{"compound": "otherwise hydrogen-terminated Si(001) 2x1 surface", "system": "reaction P(SiH3)3(g) → P(SiH3)2* + SiH3* (dissociative adsorption) at neighbouring atoms of two dimers in one row (bare Si and bare Si), A = 2.36 nm² per surface cell", "method": "ωB97M-V//r2SCAN+rVV10", "remark": "r2SCAN+rVV10 missed its lab check on barriers; a lower path may exist", "activation barrier (from the adsorbed state) [eV]": 0.22, "transition-state energy (relative to the separated reactants) [eV]": -1.61, "reverse barrier [eV]": 1.64}
{"compound": "hydroxylated hexagonal La2O3(0001), with 10.0 OH per nm²", "system": "etch step *La + *OH + HF(g) → *La-F + H2O(g) (HF turning OH into H2O), simulation cell of 1.20 nm²", "method": "rev-vdW-DF2//r2SCAN+rVV10", "remark": "not checked against measurements; a higher saddle may lie on the way; the saddle covers only a later part of the step; the surface has many forms, and lower ones may exist; the surface is metastable, as it has a lower form", "activation barrier (from the start of the path) [eV]": 0.47, "transition-state energy (relative to the separated reactants) [eV]": -1.17}
{"compound": "clean (0001) facet of β-Si3N4", "system": "etch step CF4(g) → CF2 (on 1 N) + 2 F (each on 1 Si), with the surface's Si-N formed (CF4 breaking its C-F bond), surface area of 1.50 nm² per cell", "method": "HSE06-D3(BJ)//r2SCAN+rVV10", "remark": "not checked against measurements; the surface is metastable, as it has a lower form", "activation barrier (from the adsorbed state) [eV]": 0.95, "transition-state energy (relative to the separated reactants) [eV]": 0.68, "reverse barrier [eV]": 5.35, "overall barrier (largest rise from any state to a later one) [eV]": 0.95}
{"compound": "amorphous SiO2 with 4.1 F per nm²", "system": "ligand transfer F* + AlCl2(CH3) → Cl* + AlFCl(CH3), which hands Cl to a top Si atom (originally bonded to 3 O and 1 F), 1.45 nm² cell", "method": "r2SCAN+rVV10", "remark": "this method missed its lab check on barriers; a higher saddle may lie on the way; one patch of a glass that a learned potential made; the surface is metastable, as it has a lower form", "activation barrier (from the adsorbed state) [eV]": 1.02, "transition-state energy (relative to the separated reactants) [eV]": 0.17, "reverse barrier (from the adsorbed products) [eV]": 0.93, "overall barrier (largest rise from any state to a later one, desorption included) [eV]": 1.19}
{"compound": "3C-SiC(001) (2×1), H-covered apart from the site", "system": "reaction SiH3* → SiH2* + H* (decomposition of an adsorbed fragment; the group's H moves to a surface Si atom that is bonded to its site) at the two atoms of one dimer (Si-SiH3 and bare Si), A = 1.52 nm² per surface cell", "method": "rev-vdW-DF2//r2SCAN+rVV10", "remark": "r2SCAN+rVV10 missed its lab check on barriers", "activation barrier [eV]": 1.08, "reverse barrier [eV]": 0.99}
{"compound": "clean Ir(111)", "system": "reaction Et* → CH2=CH2* + H* (ligand's decomposition on a metal; following C2H6 → Et* + H), A = 1.02 nm² per surface cell", "method": "RPBE//r2SCAN+rVV10", "activation barrier [eV]": 0.65, "reverse barrier (from an intermediate) [eV]": 0.53}
{"compound": "vitreous Zr2Al2O7", "system": "reaction Zr-O + H2 → Zr-H + H-O of one molecule with one Zr-O bond, at the bond with the lowest-energy activated complex found", "method": "r2SCAN on r2SCAN+rVV10 geometries", "remark": "barely checked against measurements; a learned potential made the glass; probably about 0.2 eV too low, to judge by coupled cluster on molecules; the search is unsure in glasses with a metal", "activation barrier (from the molecule's lowest state beside the bond) [eV]": 0.40}
{"compound": "fluorinated m-ZrO2(-111), F areal density 18.0 × 10¹⁴ cm⁻²", "system": "ligand transfer F* + SnCl4 → Cl* + SnFCl3, which hands Cl to a top Zr atom (originally bonded to 5 F and 3 O), surface area of 1.33 nm² per cell", "method": "ωB97M-V//r2SCAN+rVV10", "remark": "r2SCAN+rVV10 missed its lab check on barriers; a higher saddle may lie on the way; the saddle may be that of another motion; the starting site has a lower form; the surface is metastable, as it has a lower form", "activation barrier (from the adsorbed state) [eV]": 0.60, "transition-state energy (relative to the separated reactants) [eV]": 0.01, "reverse barrier (from the adsorbed products) [eV]": 0.06}
{"compound": "vitreous MgAl2O4", "system": "reaction Mg-O + HF → Mg-F + H-O of one molecule with one Mg-O bond, a single bond of length 2.01 Å selected for low TS energy, target Mg bound to 5 O, departing O bound to 2 Al plus 1 Mg at 98° and 151° from the bond", "method": "r2SCAN on r2SCAN+rVV10 geometries", "remark": "barely checked against measurements; a learned potential made the glass; other bonds change too; probably about 0.2 eV too low, to judge by coupled cluster on molecules; the search is unsure in glasses with a metal; includes the molecule's move from another atom, where it may react more easily; the attacked bond doesn't fully break", "activation barrier (from the molecule's lowest state beside the bond) [eV]": 0.12}
{"compound": "(111)A-oriented InP with a clean 2×2 surface", "system": "reaction H2S(g) → SH* + H* (dissociative adsorption; SH goes to the In atom and H to the P atom) at two bonded surface atoms (bare In and bare P), A = 1.80 nm² per surface cell", "method": "RPBE//r2SCAN+rVV10", "remark": "r2SCAN+rVV10 missed its lab check on barriers", "activation barrier (from the adsorbed state) [eV]": 0.48, "transition-state energy (relative to the separated reactants) [eV]": 0.43, "reverse barrier [eV]": 1.03}
{"compound": "Ge(100)-(2×1) with 0.5 ML SH and 0.5 ML H, one of each per dimer, every SH on the same side of the dimer row", "system": "reaction S-H* + ZnEt2 → S-ZnEt* + C2H6 (first ligand exchange), A = 1.28 nm² per surface cell", "method": "ωB97M-V//r2SCAN+rVV10 with a CCSD(T) cluster correction", "remark": "r2SCAN+rVV10 missed its lab check on barriers", "activation barrier (from the adsorbed state) [eV]": 0.73, "transition-state energy (relative to the separated reactants) [eV]": 0.04, "reverse barrier (from the adsorbed products) [eV]": 2.06, "overall barrier (largest rise from any state to a later one, desorption included) [eV]": 0.73}
{"compound": "amorphous form of AlOF", "system": "ligand transfer F* + SiBr4 → Br* + SiFBr3, which hands Br to a top Al atom (originally bonded to 4 F and 2 O), surface area of 1.39 nm² per cell", "method": "RPBE//r2SCAN+rVV10", "remark": "r2SCAN+rVV10 missed its lab check on barriers; a lower path may exist; one site of one small amorphous model; the barrier may be largely the molecule's release from another site; the starting site has a lower form", "activation barrier (from the adsorbed state) [eV]": 2.04, "transition-state energy (relative to the separated reactants) [eV]": 2.16, "reverse barrier (from the adsorbed products) [eV]": 0.78}
{"compound": "clean GaSb(110)", "system": "reaction NH3(g) → NH2* + H* (dissociative adsorption; NH2 goes to the Ga atom and H to the Sb atom) at two bonded surface atoms (bare Ga and bare Sb), 1.58 nm² cell", "method": "r2SCAN+rVV10", "remark": "this method missed its lab check on barriers", "activation barrier (from the adsorbed state) [eV]": 2.13, "transition-state energy (relative to the separated reactants) [eV]": 0.91, "reverse barrier [eV]": 0.65}
{"compound": "Si0.5Ge0.5(100)-(2×1), with one H on each dimer atom", "system": "reaction Si-H* + AlCl3 → Si-AlCl2* + HCl (ligand exchange on a hydrogen-ended surface), 1.22 nm² cell", "method": "r2SCAN+rVV10", "remark": "not checked against measurements; one random arrangement of the alloy", "activation barrier (from the adsorbed state) [eV]": 1.46, "transition-state energy (relative to the separated reactants) [eV]": 0.69, "reverse barrier (from the adsorbed products) [eV]": 0.29, "overall barrier (largest rise from any state to a later one, desorption included) [eV]": 1.74}
{"compound": "clean Al(111)", "system": "etch step CH3F(g) → CH3 (on 1 Al) + F (on 1 Al) (CH3F breaking its C-F bond), surface area of 1.10 nm² per cell", "method": "RPBE//r2SCAN+rVV10", "remark": "not checked against measurements", "activation barrier (from the adsorbed state) [eV]": 0.69, "transition-state energy (relative to the separated reactants) [eV]": 0.77, "reverse barrier [eV]": 2.29, "overall barrier (largest rise from any state to a later one) [eV]": 0.77}
{"compound": "otherwise clean GaP(110)", "system": "reaction H2(g) + Cl* → H* + HCl(g) (exchange with a surface group; the molecule's H atom bonds to the surface group's Cl atom, and the rest of the molecule stays on the surface) at a surface Ga atom, a neighbouring P bears H, 1.25 nm² cell", "method": "RPBE//r2SCAN+rVV10", "remark": "not checked against measurements; the saddle covers only part of the step", "activation barrier (from the start of the path) [eV]": 0.74, "transition-state energy (relative to the separated reactants) [eV]": 0.80, "reverse barrier (from the adsorbed state) [eV]": 0.74, "overall barrier (largest rise from any state to a later one, desorption included) [eV]": 0.81}
{"compound": "bare anatase TiO2(001)", "system": "etch step *Ti + *OH + HBr(g) → *Ti-Br + H2O(g) (HBr turning OH into H2O; once the site has reacted with 1 HBr), surface area of 1.28 nm² per cell", "method": "rev-vdW-DF2//r2SCAN+rVV10", "remark": "not checked against measurements; a barrierless path may exist; a higher saddle may lie on the way; no saddle was found; the surface is metastable, as it has a lower form", "activation barrier (from the start of the path) [eV]": 0.97}
{"compound": "bare IrO2(110)", "system": "etch step SF6(g) → 3 F (each on 1 Ir) + SF3 (on 1 O) (SF6 breaking its S-F bond), 1.20 nm² cell", "method": "r2SCAN+rVV10", "remark": "not checked against measurements; a structure isn't fully relaxed", "activation barrier (from the adsorbed state) [eV]": 0.16, "transition-state energy (relative to the separated reactants) [eV]": -0.53, "reverse barrier [eV]": 3.70, "overall barrier (largest rise from any state to a later one) [eV]": 0.16}
{"compound": "clean Co(0001)", "system": "reaction WCl5 → WCl4* + Cl* (dissociative adsorption), A = 0.84 nm² per surface cell", "method": "rev-vdW-DF2//r2SCAN+rVV10", "remark": "r2SCAN+rVV10 missed its lab check on barriers; its electronic state is in doubt", "activation barrier (from the adsorbed state) [eV]": 0.16, "reverse barrier [eV]": 0.24}
{"compound": "amorphous LaAlO3", "system": "reaction La-O + H2 → La-H + H-O of one molecule with one La-O bond, at one 2.5 Å bond picked as typical, with the attacked La bonded to 8 O, and the leaving O to 1 Al and 3 La at angles of 92°, 98° and 104° to the bond", "method": "PBE0-D3(BJ) on r2SCAN+rVV10 geometries", "remark": "barely checked against measurements; a learned potential made the glass; other bonds change too; probably about 0.2 eV too low, to judge by coupled cluster on molecules; the search is unsure in glasses with a metal; includes the molecule's move from another atom, where it may react more easily; leaves out any barrier to the bond's final parting", "activation barrier (from the molecule's lowest state beside the bond) [eV]": 0.69}
{"compound": "ZnF2(110) with a single ZnF2 unit added", "system": "ligand transfer F* + HCl → Cl* + HF, which hands Cl to the added Zn atom (originally bonded to 5 F), surface area of 1.65 nm² per cell", "method": "HSE06-D3(BJ)//r2SCAN+rVV10", "remark": "r2SCAN+rVV10 missed its lab check on barriers", "activation barrier (from the adsorbed state) [eV]": 0.02, "transition-state energy (relative to the separated reactants) [eV]": -0.59, "reverse barrier (from the adsorbed products) [eV]": 0.39}
{"compound": "clean Nb(110)", "system": "etch step CF4(g) → CF (on 3 Nb) + 3 F (each on 3 Nb) (CF4 breaking its C-F bond), surface area of 1.23 nm² per cell", "method": "rev-vdW-DF2//r2SCAN+rVV10", "remark": "not checked against measurements", "activation barrier (from the adsorbed state) [eV]": 0.84, "transition-state energy (relative to the separated reactants) [eV]": 0.72, "reverse barrier [eV]": 7.54, "overall barrier (largest rise from any state to a later one) [eV]": 0.84}
{"compound": "OH-terminated amorphous HfO2 (6.7 OH nm⁻²)", "system": "reaction O-TiCl3* + H2O → O-TiCl2(OH)* + HCl (co-reactant's ligand exchange; following O-H* + TiCl4 → O-TiCl3* + HCl; the grafted Ti is bonded to one O and one OH of the surface), in-plane supercell area of 1.19 nm²", "method": "rev-vdW-DF2//r2SCAN+rVV10", "remark": "r2SCAN+rVV10 missed its lab check on barriers; one patch of a glass that a learned potential made", "activation barrier (from the adsorbed state) [eV]": 0.43, "transition-state energy (relative to the separated reactants) [eV]": -0.15, "reverse barrier (from the adsorbed products) [eV]": 0.36, "overall barrier (largest rise from any state to a later one, desorption included) [eV]": 0.55}
{"compound": "amorphous SiO2 containing one OH for every six silicon atoms (simulated as Si36O75H6)", "system": "reaction Si-O + CH3OH → Si-OCH3 + H-O of one molecule with one Si-O bond, site-averaged over 3 representative bonds", "method": "rev-vdW-DF2 on r2SCAN+rVV10 geometries", "remark": "barely checked against measurements; the glass is a bond-switching model; probably about 0.2 eV too low, to judge by coupled cluster on molecules; at some sites a higher saddle may lie on the way", "activation barrier (from the molecule's lowest state beside the bond) [eV]": 1.81}